## orthorhombic LiMnPO4 (Pnma)
r2SCAN meta-GGA results
remark: in its own antiferromagnetic order
total magnetic moment per atom: 0.00 μB/atom